First-principles data

Calculations on an O vacancy with one H 2.4 Å away (charge 0; as H on metal; the missing O was bonded to 2 In and 1 Zn; the metals nearest to the vacant site are In at 1.9 Å, In at 2.3 Å, Zn at 2.4 Å, In at 3.2 Å and Zn at 3.3 Å) in amorphous InGaZnO4 of low density (5.53 g/cm³) with HSE06 on r2SCAN geometries (remark: not checked against measurements; a learned potential made the glass; this form is never the stable one in HSE06) yield a standard deviation of the whole ESR pattern from In, Ga and H hyperfine splittings of 502.8 mT, a standard deviation of the whole ESR pattern from In, Ga and H hyperfine splittings (without the nucleus that adds most) of 20.7 mT and a participation ratio of the spin (as a share of a cell of about 170 atoms) of 0.025.